Calculated properties

We ran DFT-r2SCAN on a GaN channel with an Al₀.₅In₀.₅O₀.₉₁N₀.₃₉ dielectric (remark: a learned potential made the glass) and found that its mass density of the insulator is 4.81 g cm⁻³.
When a 4H-SiC channel with a Mg₀.₇Zr₀.₃O₁.₃ dielectric is calculated with DFT-r2SCAN (remark: a learned potential made the glass), the mass density of the insulator is 3.92 g cm⁻³ and the optical permittivity of the dielectric is 3.46.
We ran DFT-r2SCAN on a GaN channel with an Er₀.₅Zn₀.₅O₀.₉₁N₀.₂₃ dielectric (remark: a learned potential made the glass) and found that its mass density of the insulator is 7.44 g cm⁻³ and its optical permittivity of the dielectric is 4.39.
When a 4H-SiC channel with a La₀.₈Si₀.₂O₁.₃₇N₀.₁₅ dielectric is calculated with DFT-r2SCAN (remark: a learned potential made the glass), the mass density of the insulator is 5.57 g cm⁻³ and the optical permittivity of the dielectric is 4.01.
When a 4H-SiC channel with a ZrN₀.₁₉O₁.₇₁ dielectric is calculated with DFT-r2SCAN (remark: a learned potential made the glass), the mass density of the insulator is 5.19 g cm⁻³ and the optical permittivity of the dielectric is 4.75.
We ran DFT-r2SCAN on a GaN channel with a P₀.₈La₀.₂O₂.₃ dielectric (remark: a learned potential made the glass) and found that its mass density of the insulator is 2.72 g cm⁻³ and its optical permittivity of the dielectric is 2.27.
We ran DFT-r2SCAN on a 4H-SiC channel with an AlScO₃ dielectric (remark: a learned potential made the glass) and found that its mass density of the insulator is 3.22 g cm⁻³ and its optical permittivity of the dielectric is 3.32.
We ran DFT-r2SCAN on a GaN channel with a Nd₀.₉Hf₀.₁O₁.₅₅ dielectric (remark: a learned potential made the glass) and found that its mass density of the insulator is 6.84 g cm⁻³ and its optical permittivity of the dielectric is 4.13.
When a GaN channel with a Sc₂O₃ dielectric is calculated with DFT-r2SCAN (remark: a learned potential made the glass), the mass density of the insulator is 3.46 g cm⁻³ and the optical permittivity of the dielectric is 4.00.
When a GaN channel with a La₀.₉Al₀.₁O₁.₅ dielectric is calculated with DFT-r2SCAN (remark: a learned potential made the glass), the mass density of the insulator is 5.83 g cm⁻³ and the optical permittivity of the dielectric is 4.05.
We ran DFT-r2SCAN on amorphous Ho0.6Si0.4O1.7 on 4H-SiC (remark: a learned potential made the glass) and found that its mass density of the insulator is 6.10 g cm⁻³ and its optical permittivity of the dielectric is 3.10.
When a 4H-SiC channel with a Ta₀.₈Zr₀.₂O₂.₄ dielectric is calculated with DFT-r2SCAN (remark: a learned potential made the glass), the mass density of the insulator is 6.54 g cm⁻³ and the optical permittivity of the dielectric is 4.00.